DFT results

Au2In2SnSb (space group R3m) by rev-vdW-DF2 -> density of states within about 0.2 eV of the Fermi energy 0.371 states/eV per atom
TiTaN2 (space group Pmmn), on the lattice of TiMoN2 by OFR2 -> density of states within about 0.2 eV of the Fermi energy 0.364 states/eV per atom
rhombohedral ordered GaSe$_{0.5}$S$_{0.5}$ (space group R3m, No. 160), +1% uniaxial strain along [1-100] by HSE06+D3(BJ) -> calculated smallest direct gap 1.965 eV, strain energy per atom 0.727 meV/atom, axial stress under uniaxial loading (tensile positive) 1.047 GPa
rhombohedral Pb$_{2}$O$_{3}$ (space group R$\bar{3}$, No. 148) by PBEsol (remark: doubtful) -> calculated band gap 1.1 eV